DFT results

We ran harmonic transition-state theory on r²SCAN+rVV10//rev-vdW-DF2 on HCOOH* + Cl* → HCOO* + HCl* on Rh(211) (remark: the same calculation in rev-vdW-DF2 missed its lab check on barriers; freeing the products takes more than this barrier; the slab's lower magnetic state isn't used; a reactant or product has no intact minimum) and found that its log10 of the forward rate constant in site⁻¹ s⁻¹ at 200 °C and unit coverages is 3.8, its log10 of the forward rate constant in site⁻¹ s⁻¹ at 300 °C and unit coverages is 5.4 and its log10 of the forward rate constant in site⁻¹ s⁻¹ at 400 °C and unit coverages is 6.5.
We ran harmonic transition-state theory on optB88-vdW//rev-vdW-DF2 on the reaction SiH3* → SiH2* + H* on Ir(111) (remark: the same calculation in rev-vdW-DF2 missed its lab check on barriers; no saddle was found on the path) and found that its log10(k1/s⁻¹), forward step, T = 200 °C is 13.0, its log10(k1/s⁻¹), forward step, T = 300 °C is 13.1, its log10(k1/s⁻¹), forward step, T = 400 °C is 13.1 and its base-10 logarithm of the per-site reverse rate constant in s⁻¹ at 300 °C and unit coverages is 5.3.
When the reaction Si(CH3)(OC(CH3)(CHC(CH3)(O)))* → acac* + SiCH3* on Cu(111) (acac: acetylacetonate) is calculated with harmonic transition-state theory on optB88-vdW//rev-vdW-DF2 (remark: the same calculation in rev-vdW-DF2 missed its lab check on barriers), the log10(k1/s⁻¹), forward step, T = 200 °C is 4.6, the log10(k1/s⁻¹), forward step, T = 300 °C is 6.0, the log10(k1/s⁻¹), forward step, T = 400 °C is 6.9 and the base-10 logarithm of the per-site reverse rate constant in s⁻¹ at 300 °C and unit coverages is 10.6.
When the elementary step *N(CH₃)₂ + *CH₃OH → *HN(CH₃)₂ + *CH₃O on the Mo(110) surface is calculated with harmonic transition-state theory on RPBE//rev-vdW-DF2, the log10 of the forward rate constant in site⁻¹ s⁻¹ at 200 °C and unit coverages is 8.1, the log10 of the forward rate constant in site⁻¹ s⁻¹ at 300 °C and unit coverages is 8.8, the log10 of the forward rate constant in site⁻¹ s⁻¹ at 400 °C and unit coverages is 9.3 and the base-10 logarithm of the per-site reverse rate constant in s⁻¹ at 300 °C and unit coverages is 2.8.
When CH₃C(CH)CHC(CH₂)CH₃* + O* → CH₃C(CH)CHC(CH)CH₃* + OH* on Ru(101̄5) is calculated with harmonic transition-state theory on r²SCAN+rVV10//rev-vdW-DF2 (remark: the same calculation in rev-vdW-DF2 missed its lab check on barriers), the log10 of the forward rate constant in site⁻¹ s⁻¹ at 200 °C and unit coverages is -3.3, the log10 of the forward rate constant in site⁻¹ s⁻¹ at 300 °C and unit coverages is -0.5, the log10 of the forward rate constant in site⁻¹ s⁻¹ at 400 °C and unit coverages is 1.5 and the base-10 logarithm of the per-site reverse rate constant in s⁻¹ at 300 °C and unit coverages is 0.3.
When the reaction H2* → 2 H* on Si-terminated C54-TiSi2(111) precovered with 8.8 Si per nm² (surface cell area 1.36 nm²) is calculated with harmonic transition-state theory on rev-vdW-DF2 (remark: this method missed its lab check on clean surfaces' barriers; DFT didn't follow the whole path), the log10(k1/s⁻¹), forward step, T = 200 °C is 1.3, the log10(k1/s⁻¹), forward step, T = 300 °C is 2.8, the log10(k1/s⁻¹), forward step, T = 400 °C is 3.8, the base-10 logarithm of the per-site reverse rate constant in s⁻¹ at 300 °C and unit coverages is 3.0 and the log10 of the fraction of gas-phase collisions with the surface that lead to reaction at 300 °C is -8.6.
We ran harmonic transition-state theory on rev-vdW-DF2 on surface decomposition of CH₃N* to CH₃* + N* on the Si termination of NiSi₂(111) (remark: this method missed its lab check on barriers) and found that its log10(k1/s⁻¹), forward step, T = 200 °C is -7.2, its log10(k1/s⁻¹), forward step, T = 300 °C is -3.4, its log10(k1/s⁻¹), forward step, T = 400 °C is -0.8 and its base-10 logarithm of the per-site reverse rate constant in s⁻¹ at 300 °C and unit coverages is -5.7.
When the reaction Al(CH3CH(CH2)CH3)(CH3)* → Al(CH3CH(CH2)CH3)* + CH3* on Al-terminated γ-TiAl(110) is calculated with harmonic transition-state theory on RPBE//rev-vdW-DF2, the log10(k1/s⁻¹), forward step, T = 200 °C is 12.7, the log10(k1/s⁻¹), forward step, T = 300 °C is 12.7, the log10(k1/s⁻¹), forward step, T = 400 °C is 12.7 and the base-10 logarithm of the per-site reverse rate constant in s⁻¹ at 300 °C and unit coverages is 9.9.